* Ni5InSi in P4/mmm: r2SCAN meta-GGA elastic constant C11 237 GPa, elastic constant C12 148 GPa, elastic constant C13 153 GPa, elastic constant C33 232 GPa, elastic constant C44 80.4 GPa, elastic constant C66 90.3 GPa
* Mg5In6Bi in Immm: r2SCAN meta-GGA elastic constant C11 61.7 GPa, elastic constant C12 36.9 GPa, elastic constant C13 37.4 GPa, elastic constant C22 68.5 GPa, elastic constant C23 34.8 GPa, elastic constant C33 64.8 GPa